DFT results

crystal; symmetry; method; result
ZnCdSi2As4; C2; DFT-PBEsol; electron band mass 0.07 m0
tetragonal BiInMg14; #123; r²SCAN+D3(BJ); D(E) averaged from about 0.4 eV below to about 0.4 eV above E_F 0.391 states/eV per atom